Simulation summary

With r²SCAN, we obtain for tetragonal Pd4Au4Bi [I4/mmm] an electrons per atom (filled shells, Bi 6p) of 3.0 and a band centre from the Fermi level (filled shells, Bi 6p) of -4.58 eV.
With r²SCAN, we obtain for trigonal CsV2AsO8 [P-3] an electrons per atom (filled shells, As 4p) of 1.1, a band centre from the valence band top (filled shells, As 4p) of -5.60 eV, an electrons per atom (filled shells, O 2p) of 4.8 and a band centre from the valence band top (filled shells, O 2p) of -2.08 eV.
With r2SCAN+rVV10, we obtain for triclinic AuGeF6 [P-1] an electrons per atom (filled shells, F 2p) of 5.6 and a band centre from the valence band top (filled shells, F 2p) of -3.73 eV.
Calculations on tetragonal Ca2Ag3InSn4 [P-4m2] with r²SCAN yield an electrons per atom (filled shells, Ag 4d) of 9.8, a band centre from the Fermi level (filled shells, Ag 4d) of -5.39 eV, an electrons per atom (filled shells, In 5s) of 1.1, a band centre from the Fermi level (filled shells, In 5s) of -6.47 eV, an electrons per atom (filled shells, In 5p) of 2.2 and a band centre from the Fermi level (filled shells, In 5p) of -3.98 eV.
Calculations on tetragonal Tl2EuP4O12 [I-4] with r²SCAN yield an electrons per atom (filled shells, Eu 4f) of 7.0, a band centre from the valence band top (filled shells, Eu 4f) of -0.07 eV, an electrons per atom (filled shells, P 3p) of 0.8, a band centre from the valence band top (filled shells, P 3p) of -9.09 eV, an electrons per atom (filled shells, O 2p) of 4.5 and a band centre from the valence band top (filled shells, O 2p) of -7.42 eV.
Calculations on triclinic C18H26N4O10S2 [P-1] with r2SCAN+rVV10 yield an electrons per atom (filled shells, N 2p) of 3.6, a band centre from the valence band top (filled shells, N 2p) of -6.06 eV, an electrons per atom (filled shells, S 3p) of 1.3 and a band centre from the valence band top (filled shells, S 3p) of -6.95 eV.
With r²SCAN, we obtain for TiPd12Bi3 [P4/mmm] an electrons per atom (filled shells, Bi 6p) of 3.0 and a band centre from the Fermi level (filled shells, Bi 6p) of -4.63 eV.
With r²SCAN, we obtain for tetragonal LaNiPdSb2 [P4/nmm] an electrons per atom (filled shells, Pd 4d) of 9.4, a band centre from the Fermi level (filled shells, Pd 4d) of -3.21 eV, an electrons per atom (filled shells, Sb 5s) of 1.6, a band centre from the Fermi level (filled shells, Sb 5s) of -9.97 eV, an electrons per atom (filled shells, Sb 5p) of 3.5 and a band centre from the Fermi level (filled shells, Sb 5p) of -3.63 eV.
Calculations on triclinic KOsH2Cl8 [P-1] with r2SCAN+rVV10 yield an electrons per atom (filled shells, K 3p) of 6.0, a band centre from the valence band top (filled shells, K 3p) of -11.95 eV, an electrons per atom (filled shells, Os 5d) of 5.7, a band centre from the valence band top (filled shells, Os 5d) of -3.63 eV, an electrons per atom (filled shells, H 1s) of 0.4 and a band centre from the valence band top (filled shells, H 1s) of -5.41 eV.
With r2SCAN+rVV10, we obtain for triclinic C40H24N6O8Zn2 [P-1] an electrons per atom (filled shells, C 2p) of 2.7, a band centre from the valence band top (filled shells, C 2p) of -4.79 eV, an electrons per atom (filled shells, O 2p) of 4.8 and a band centre from the valence band top (filled shells, O 2p) of -3.25 eV.
Calculations on cubic Cu4AuSb [F-43m] with r²SCAN yield an electrons per atom (filled shells, Sb 5p) of 3.6 and a band centre from the Fermi level (filled shells, Sb 5p) of -4.41 eV.
With r2SCAN+rVV10, we obtain for NiAu2(NH3)2(CN)4 [C2/c] an electrons per atom (filled shells, N 2p) of 3.9, a band centre from the valence band top (filled shells, N 2p) of -5.37 eV, an electrons per atom (filled shells, H 1s) of 0.4 and a band centre from the valence band top (filled shells, H 1s) of -7.77 eV.
With r²SCAN, we obtain for monoclinic MnPd8Al2 [C2/m] an electrons per atom (filled shells, Mn 3d) of 5.4, a band centre from the Fermi level (filled shells, Mn 3d) of -3.15 eV, an electrons per atom (filled shells, Pd 4d) of 9.4, a band centre from the Fermi level (filled shells, Pd 4d) of -2.90 eV, an electrons per atom (filled shells, Al 3p) of 2.0 and a band centre from the Fermi level (filled shells, Al 3p) of -4.01 eV.
With r2SCAN+U+rVV10, we obtain for trigonal K3AgMn2Cl8 [P-3m1] an electrons per atom (filled shells, K 3p) of 6.0, a band centre from the valence band top (filled shells, K 3p) of -13.02 eV, an electrons per atom (filled shells, Ag 4d) of 9.9, a band centre from the valence band top (filled shells, Ag 4d) of -1.97 eV, an electrons per atom (filled shells, Mn 3d) of 5.2 and a band centre from the valence band top (filled shells, Mn 3d) of -3.08 eV.
Calculations on orthorhombic Co2AsP [Pmn21] with r²SCAN yield an electrons per atom (filled shells, Co 3d) of 8.0, a band centre from the Fermi level (filled shells, Co 3d) of -2.45 eV, an electrons per atom (filled shells, As 4s) of 1.7, a band centre from the Fermi level (filled shells, As 4s) of -12.36 eV, an electrons per atom (filled shells, As 4p) of 3.5 and a band centre from the Fermi level (filled shells, As 4p) of -5.07 eV.
Calculations on orthorhombic Nd6N3S4Br [Pnma] with r²SCAN yield an electrons per atom (filled shells, Nd 5d) of 1.7, a band centre from the valence band top (filled shells, Nd 5d) of -2.41 eV, an electrons per atom (filled shells, N 2p) of 4.0, a band centre from the valence band top (filled shells, N 2p) of -1.15 eV, an electrons per atom (filled shells, S 3p) of 4.7 and a band centre from the valence band top (filled shells, S 3p) of -2.29 eV.
Calculations on monoclinic Mn2Si(P2O7)2 [C2/c] with r2SCAN+U yield an electrons per atom (filled shells, Mn 3d) of 5.1, a band centre from the valence band top (filled shells, Mn 3d) of -2.03 eV, an electrons per atom (filled shells, Si 3p) of 0.8, a band centre from the valence band top (filled shells, Si 3p) of -7.89 eV, an electrons per atom (filled shells, P 3p) of 1.0 and a band centre from the valence band top (filled shells, P 3p) of -6.86 eV.
With r²SCAN, we obtain for trigonal SrCaNi2P2 [P-3m1] an electrons per atom (filled shells, Ni 3d) of 9.0, a band centre from the Fermi level (filled shells, Ni 3d) of -1.69 eV, an electrons per atom (filled shells, P 3p) of 4.4 and a band centre from the Fermi level (filled shells, P 3p) of -3.24 eV.
Calculations on orthorhombic La3Zn8Al3 [Immm] with r²SCAN yield an electrons per atom (filled shells, La 5d) of 2.8, a band centre from the Fermi level (filled shells, La 5d) of -2.11 eV, an electrons per atom (filled shells, La 4f) of 0.2, a band centre from the Fermi level (filled shells, La 4f) of -1.48 eV, an electrons per atom (filled shells, Zn 3d) of 9.9 and a band centre from the Fermi level (filled shells, Zn 3d) of -7.40 eV.
Calculations on tetragonal LaPd2BiAs [P4/nmm] with r²SCAN yield an electrons per atom (filled shells, Bi 6s) of 1.6, a band centre from the Fermi level (filled shells, Bi 6s) of -11.55 eV, an electrons per atom (filled shells, Bi 6p) of 3.4, a band centre from the Fermi level (filled shells, Bi 6p) of -3.25 eV, an electrons per atom (filled shells, As 4s) of 1.6 and a band centre from the Fermi level (filled shells, As 4s) of -11.40 eV.
Calculations on monoclinic CaPd3Ge2 [C2/m] with r²SCAN yield an electrons per atom (filled shells, Pd 4d) of 9.3, a band centre from the Fermi level (filled shells, Pd 4d) of -3.41 eV, an electrons per atom (filled shells, Ge 4s) of 1.5, a band centre from the Fermi level (filled shells, Ge 4s) of -8.89 eV, an electrons per atom (filled shells, Ge 4p) of 3.0 and a band centre from the Fermi level (filled shells, Ge 4p) of -3.29 eV.
With r²SCAN, we obtain for tetragonal CaRhAl5 [P4/mmm] an electrons per atom (filled shells, Rh 4d) of 8.5, a band centre from the Fermi level (filled shells, Rh 4d) of -3.36 eV, an electrons per atom (filled shells, Al 3p) of 2.2 and a band centre from the Fermi level (filled shells, Al 3p) of -3.09 eV.
With r2SCAN+U, we obtain for monoclinic CrSiO2 [P2/c] an electrons per atom (filled shells, Cr 3d) of 4.2, a band centre from the Fermi level (filled shells, Cr 3d) of -5.02 eV, an electrons per atom (filled shells, Si 3p) of 2.0, a band centre from the Fermi level (filled shells, Si 3p) of -4.92 eV, an electrons per atom (filled shells, O 2p) of 5.0 and a band centre from the Fermi level (filled shells, O 2p) of -7.17 eV.
Calculations on monoclinic Hf2Zr2Co2In5 [P2/m] with r²SCAN yield an electrons per atom (filled shells, In 5s) of 1.1, a band centre from the Fermi level (filled shells, In 5s) of -5.97 eV, an electrons per atom (filled shells, In 5p) of 2.2 and a band centre from the Fermi level (filled shells, In 5p) of -2.95 eV.